Computed values

Calculations on Si_Al–C_Al in sapphire (aluminium oxide) (charge +1, C3 symmetry, local vibrational mode: the only one, 2-fold degenerate) with DFT (r2SCAN) (remark: its lab check passed, but had no case like this) yield a ¹²C→¹³C isotope shift of the harmonic frequency for the defect's C atom of -31.0 cm-1.

Calculations on Clᵢ in trigonal W₂C (tungsten semicarbide) [P3̄1m] (Cl₂ partial pressure of 1 bar, provided no compound precipitates) with r2SCAN+rVV10 on rescaled r2SCAN geometries (remark: not checked against measurements) yield a base-10 logarithm of the solid solubility of chlorine at 100 °C in atoms per matrix atom of -74.7, a base-10 logarithm of the solid solubility of chlorine at 400 °C in atoms per matrix atom of -43.9 and a base-10 logarithm of the solid solubility of chlorine at 800 °C in atoms per matrix atom of -29.5.

With rev-vdW-DF2, we obtain for the SiFI adsorbate on the Si/Ti-terminated Ti₅Si₃(0001) facet (remark: this method missed its lab check; the program warned about an electronic state) a formation energy relative to HF(g), SiH₄(g), HI(g) and H₂(g) of -3.88 eV.

Calculations on a V_N–H complex near the Si(001)/Si₃N₄ interface (in the amorphous Si₃N₄, 3.7 Å away from interface 1) with DFT (r2SCAN) (remark: one site in one model; one charge is only metastable; the glass itself may hold the carrier; the passivant doesn't stay bonded at the defect; its depth differs with its charge; the same calculation in HSE06 missed its lab check) yield a +2/+1 CTL with respect to the VBM of Si of -0.11 eV, a +2/0 CTL with respect to the VBM of Si of -0.36 eV and a +1/0 CTL with respect to the VBM of Si of -0.62 eV.

Calculations on an undercoordinated Si site (three C neighbors, one dangling bond) to which Cl has been added near the boundary between SiO₂ and the polar planes of 4H-SiC (model 2) (0.8 Å from the SiO₂/4H-SiC(0001) Si-face interface (interface 1), on the 4H-SiC side) with hybrid DFT (HSE06) (remark: one site in one model; the site was built around H, so may be tight; a lower structure may be missing; not checked against measurements) yield an energy required to remove the Cl atom to a free neutral atom at fixed defect charge 0 of 2.62 eV, an energy gained on binding a free Cl atom with the Fermi level at the top of the 4H-SiC valence band of 0.85 eV, a binding energy relative to an isolated Cl atom with the Fermi level at midgap of 4H-SiC (positive = bound) of 2.41 eV and a binding energy relative to an isolated Cl atom with the Fermi level at the conduction band minimum of 4H-SiC (positive = bound) of 2.41 eV.

With BEEF-vdW on rev-vdW-DF2 geometries, we obtain for an ordered monolayer of the amine C12H27N (R-NH2 → RNH2*, R = dodecyl) on bare (0001) surface of θ-TaN ending in an Ta layer (coverage 5.38 molecules nm⁻², 2 per surface cell) (remark: this kind of calculation missed its lab check; such changes were mostly too negative) a coating-induced work function change of -3.10 eV.

Calculations on thermal ALD of Rh on Rh(100) from Rh(CH2CHCH2)(CO)2, then N2H4 (doses: 10 Pa for 2 s then 100 Pa for 10 s, with 5 s purges) with a mean-field microkinetic model on rev-vdW-DF2 (worse than guessing on published processes) (remark: this model missed its lab check; the model has no sink for the precursor's carbon, so any that stays limits growth; saturation is unsure, as dense layers rebuild the surface; self-limited growth, with solid C favoured) yield a net Rh deposition per ALD cycle at 400 °C of 1.5 atoms/nm².

Calculations on the surface reaction SiI* + H* → HI* + Si* on the Co/Si-terminated CoSi₂(110) surface with r2SCAN+rVV10//rev-vdW-DF2 (remark: the same calculation in rev-vdW-DF2 missed its lab check; only an estimate, as no saddle converged) yield an activation barrier with respect to the separately adsorbed reactants of 2.04 eV.

Calculations on an O atom (bonded to 2 In and 1 Ga; to 3 In and 1 Ga without the defect; 2.15 Å from the defect) at an O vacancy (charge +2; the missing O was bonded to 2 In and 1 Ga; nearest metals Ga at 2.1 Å, In at 2.3 Å, In at 2.4 Å, In at 3.4 Å and In at 3.6 Å) in amorphous In-Ga oxide (In:Ga = 2:1) with LAK on r2SCAN geometries (remark: such values missed their lab check; a learned potential made the glass) yield a ¹⁷O C_Q of 5.04 MHz.

With PBEsol + harmonic transition-state theory on rescaled r2SCAN geometries and vibrations, we obtain for interstitial sulfur (Sᵢ) diffusion in orthorhombic Ni₂Si (dinickel silicide) [Pnma] (∥ [010] (fastest axis), P_S₂ = 1 bar, hypothetical dilute solid solution with no compound formed) (remark: not checked against measurements; the small cell strains the interstitial, raising its energy; the small cell strains the saddle, raising its energy; an unconverged hop may be higher) a log10 P (permeability in atoms/m/s, T = 100 °C) of -31.7, a log10 P (permeability in atoms/m/s, T = 400 °C) of -10.1 and a log10 P (permeability in atoms/m/s, T = 800 °C) of 0.0.

Calculations on a Ga atom (bonded to 5 O; 2.91 Å from the defect) at interstitial H (charge -1; as a hydroxyl; nearest metals Zn at 2.7 Å, Ga at 2.7 Å, Ga at 2.9 Å, In at 2.9 Å and Ga at 3.2 Å) in amorphous oxide with a metal composition of In:Ga:Zn = 1:3:2 with LAK on r2SCAN geometries (remark: such values missed their lab check; a learned potential made the glass; metals trap two of the electrons, and in HSE06 such forms are almost never as stable as charge +1) yield a ⁷¹Ga quadrupolar coupling constant C_Q of 9.1 MHz.

Calculations on the reaction O-Fe(C5H5)* + NH3 → O-Fe(NH2)* + CpH (co-reactant's ligand exchange; following O-H* + FeCp2 → O-Fe(C5H5)* + CpH; the grafted Fe is bonded to one O and one OH of the surface) on SiO₂(101) surface (α-cristobalite) bearing 4.9 OH/nm² as single silanols (surface supercell of 1.63 nm²) with HSE06-D3(BJ)//r2SCAN+rVV10 (remark: r2SCAN+rVV10 missed its lab check on barriers; a lower path may exist) yield a transition-state energy relative to the adsorbed state of 1.56 eV, a transition-state energy relative to the separated reactants of 0.60 eV, a ΔE‡_rev (adsorbed products) of 0.78 eV and an overall kinetic barrier for reaction and desorption (largest cumulative climb between any state and a later one) of 1.60 eV.

With RPBE, we obtain for diffusion of the Au_Co-V_Co complex in hcp cobalt (path: the lowest for long-range travel) (remark: a rival form or path lies close; this method missed its lab check) a migration volume (positive if pressure raises the barrier) of 1.9 Å^3, a strain derivative of the migration barrier for biaxial strain in the (001) plane (tensile positive) of -23 meV/%, a minimum strain derivative of the migration barrier over orientations, uniaxial stress along [100] (tensile strain positive) of -41 meV/% and a maximum strain derivative of the migration barrier over orientations, uniaxial stress along [100] (tensile strain positive) of 47 meV/%.

Calculations on P42/nmc-phase Hf₀.₅Zr₀.₅O₂ with 6.25% Al and 3.12% Ti cation substitution, compensated by vacancies on 1.56% of the O sites (zero external stress, random alloy modelled by one Zr₁₅Hf₁₄Al₂TiO₆₃ SQS) with hybrid DFT (HSE06) (remark: not checked against measurements; the tetragonal cell is distorted, and is tetragonal only on average) yield a ⟨ε∞⟩ of 4.48.

Calculations on HCOOH* → HCOO* + H* on Ru(101̄5) precovered with 8.9 O/nm² (A = 1.35 nm²) with rev-vdW-DF2 (remark: the layer rearranges into a higher form than its reference, and a lower one may exist; the search may have missed a lower arrangement of the layer) yield a TS O···H distance (bond cleavage) of 1.53 Å, a TS imaginary mode frequency with a frozen slab (absolute value) of 919 cm-1, a net Bader charge on the adsorbate in the activated complex of -0.39 e and a change in forward activation energy on including zero-point energy of -0.23 eV.

With PBEsol (partly with r2SCAN force constants) + T-matrix and Boltzmann transport, we obtain for Ni_Ga in zincblende gallium(III) arsenide (neutral charge state, spin moment 3 μB, defect density 1×10²⁰ cm⁻³) (remark: the same calculation in r2SCAN missed its lab check; leaves out scattering by the defect's spin or reorientation; from a small supercell, whose images affect the defect strongly; sensitive to a small gap between the defect's levels) an avg. phonon-defect scattering rate (ΔM only, f = 0.5 THz) of 0.00034 ns⁻¹, an avg. phonon-defect scattering rate (ΔM only, f = 1 THz) of 0.0070 ns⁻¹, an avg. phonon-defect scattering rate (ΔM only, f = 1.5 THz) of 0.065 ns⁻¹, an avg. phonon-defect scattering rate (ΔM only, f = 2 THz) of 0.53 ns⁻¹, an avg. phonon-defect scattering rate (ΔM only, f = 3 THz) of 1.4 ns⁻¹ and an avg. phonon-defect scattering rate (ΔM only, f = 4 THz) of 0.22 ns⁻¹.

With hybrid DFT (HSE06), we obtain for an N vacancy near the interface of SiO2 on Si3N4 (model 2) (6.3 Å into the amorphous Si3N4 from interface 2, at a site bonded to 3 Si) (remark: one site in one model; a metastable level; the glass itself may hold the carrier; the defect moves or rebonds away from this site; not converged with the cell's size; this method missed its lab check) a thermodynamic charge-state transition energy (-2/-3) measured from the valence band top of amorphous SiO₂ of 6.57 eV and a trap level (-2/-3) below EC of a-SiO₂ of 0.90 eV.

Calculations on V_Si–S_Si in diamond cubic silicon [Fd3̄m] (ground-state configuration in each charge state) with DD-r2SCAN yield a lowest principal value of the elastic dipole tensor for q = +1, EF = E_VBM (positive = expansive) of -23.0 eV, a median eigenvalue of Pij for q = +1 and EF = Ev (positive = lattice expansion) of -6.5 eV and a largest eigenvalue of the defect force-dipole tensor at charge +1, with the Fermi level at the valence band edge (positive when the defect expands the lattice) of 2.5 eV.

Calculations on CH₃OH adsorbed on the Al/Cu-terminated (101) surface of θ-CuAl₂ with optB88-vdW//rev-vdW-DF2 (remark: the same calculation in rev-vdW-DF2 missed its lab check on binding energies) yield a harmonic ΔG_ads at 200 °C, 10 Pa of 0.43 eV, a harmonic ΔG_ads at 300 °C, 10 Pa of 0.66 eV and a harmonic ΔG_ads at 400 °C, 10 Pa of 0.90 eV.

With r2SCAN+rVV10, we obtain for a B atom (bonded to 3 C, and to O of the surface) of intact adsorbed BMe3 on hydroxylated monoclinic HfO2(-111), with 2.3 terminal OH and 2.3 bridging OH per nm² (coverage 0.76 per nm²) a min. B-C bond distance of 1.61 Å, a distance from B to its farthest bonded C neighbor of 1.62 Å, a r(B_ads–O_surf) of 1.64 Å and a z coordinate relative to the highest non-hydrogen atom of the slab without adsorbate of 1.4 Å.

With RPBE, we obtain for Pt/Pd(100) (single adatom) (remark: the same calculation in r2SCAN+rVV10 missed its lab check on metal adatoms; the slab's magnetism may be an artefact) an E_ads (vs. isolated atom, negative = bound) of -4.025 eV.

With r2SCAN ΔSCF on r2SCAN+rVV10 geometries, we obtain for a C atom (in C12H10Co2O6; bonded to H, C and 2 Co) of reacted dicobalt hexacarbonyl tert-butylacetylene (rearranged) on monoclinic ZrO₂(1̄11) hydroxylated to 4.5 bridged OH groups/nm² (coverage = 0.75/nm2) (remark: not checked against measurements; other products may be lower) a core-level C 1s binding-energy shift (relative to C bonded to H, C and 2 Co in gaseous CCTBA) of -0.62 eV, an initial-state part of the C 1s shift (relative to C bonded to H, C and 2 Co in gaseous CCTBA) of 0.46 eV and a final-state (screening) part of the C 1s shift (relative to C bonded to H, C and 2 Co in gaseous CCTBA) of -1.08 eV.

Calculations on Hᵢ in diamond-cubic germanium (at the measured lattice, charge 0, spin 1/2, about D3d symmetry, nucleus: Ge with 4 Ge at 2.45 Å, 6.95 Å from the atom with the most spin, mean of 6 alike) with hybrid DFT (HSE06) (remark: this charge is never the stable one; probably depends on the cell's size) yield a ∫(ρ↑ − ρ↓) dV over the atom's Voronoi cell of 0.002 electrons and a net s-electron spin within the atom's projector augmented-wave sphere of 0.001 electrons.

With harmonic transition-state theory on optB88-vdW//rev-vdW-DF2, we obtain for the reaction N₂H₄* → 2 NH₂* on Ir(111) precovered with 1.2 (EtCp) per nm² (A = 1.61 nm²) (remark: the same calculation in rev-vdW-DF2 missed its lab check on clean surfaces' barriers) a log10 of the forward rate coefficient in s⁻¹ at 200 °C of 9.0, a log10 of the forward rate coefficient in s⁻¹ at 300 °C of 9.5, a log10 of the forward rate coefficient in s⁻¹ at 400 °C of 9.9 and a log10 of the backward rate constant in site⁻¹ s⁻¹ at 300 °C and unit coverages of 1.2.

With hybrid DFT (HSE06), we obtain for Al on In's site next to Mo on In's site in bixbyite In2O3 [Ia-3] (charge +2, spin 1/2, on the In site with 6 O at a mean 2.18 Å and the In site with 6 O at a mean 2.19 Å, about C1 symmetry, nucleus: In with 6 O at 2.15 to 2.42 Å, 3.43 Å from the atom with the most spin) a CQ(¹¹⁵In) of 217 MHz, an EFG asymmetry parameter η of 0.36, a ∫(ρ↑ − ρ↓) dV over the atom's Voronoi cell of 0.002 electrons, a net s-electron spin within the atom's projector augmented-wave sphere of 0.002 electrons and a site-projected net spin of p character (PAW sphere) of 0.001 electrons.

With ωB97X-D3(BJ), we obtain for the gas-phase silylation reaction Ti(CH₃)Cl₃ + SiH₂Cl₂ → Ti(SiHCl₂)Cl₃ + CH₄ a ΔS‡ (298 K, 1 bar, singlet path, vs. separated reactants) of -173.4 J/(mol K) and a zero-point energy of the singlet transition state relative to the separated reactants of 3.1 kJ mol⁻¹.

With binary-encounter-Bethe (BEB) theory on G0W0 levels//ωB97X-D3(BJ), we obtain for gaseous P(NHMe)3 (name: tris(methylamino)phosphine) (remark: this method missed its lab check) a peak total electron-impact ionisation cross-section of 21.1 Å².

Calculations on SiH₂Cl₂ adsorbed on Si-terminated MnP-type RhSi(011) (axes b < a < c) precovered with 10.1 F per nm² (A = 1.58 nm²) with RPBE//rev-vdW-DF2 (remark: the same calculation in rev-vdW-DF2 missed its lab check on clean surfaces; the surface itself rearranges; the layer rearranges into a lower form than its reference; an adsorbed state may be short-lived; the layer has a lower arrangement that the search missed; may include a further rebuilding of the surface) yield an E_ads − E_ads(clean surface), positive if weaker of 0.13 eV.

With ωB97X-D3(BJ), we obtain for the precursor complex in the gas-phase ligand metathesis of YCl₃ with Zn(C₂H₅)₂ giving Y(C₂H₅)Cl₂ and Zn(C₂H₅)Cl (spin multiplicity 1) a relative entropy at 298 K and 1 bar (vs. separated reactants) of -178.6 J/(mol K), an Y–C distance for the extra bond between the two reactants of 2.82 Å, a Mayer bond order (MBO) of the additional Y–C bond linking the reactants of 0.15, a Cl–Zn distance for the extra bond between the two reactants of 2.74 Å, a Mayer bond order (MBO) of the additional Cl–Zn bond linking the reactants of 0.19 and a Hirshfeld partial charge summed over the first reactant's atoms of -0.18 e.

Calculations on the reaction AlCl2I* → AlClI* + Cl* on Al-terminated NiAl(100) with optB88-vdW//rev-vdW-DF2 (remark: this method puts whole depositions too far uphill) yield an energy change of the surface reaction, each species adsorbed on its own of -0.03 eV.

Calculations on an isolated slab with 6 metal-atom layers built from bulk P21/c Hf₀.₅Zr₀.₅O₂ in the (1̄11) orientation (Hf/Zr alternating planes, non-passivated, 2 Sc_Hf and 1 V_O in each 44 Å² cell, dopants placed in the outermost cation layer) with one-shot HSE06 on r2SCAN+rVV10 orbitals and geometries (remark: the same calculation in r2SCAN+rVV10 missed its lab check) yield a segregation energy relative to the film midplane, with E_seg < 0 meaning segregation is favourable of -0.616 eV per Sc.

Calculations on Si_Ga–Ca_Ga in wurtzite gallium(III) nitride (charge 0, atom: Si with 4 N at 1.72 to 1.80 Å, part of the defect) with r2SCAN ΔSCF (remark: such values missed their lab check; the frozen core may make Si's shifts 10 to 20% too large) yield a Si 2p core-level shift with respect to Si_Ga in the +1 charge state of -0.57 eV, an initial-state term of ΔEB(Si 2p) (reference: Si on the Ga site, defect charge +1) of -0.59 eV and a final-state screening term in ΔEB(Si 2p) relative to Si_Ga(q = +1) of 0.02 eV.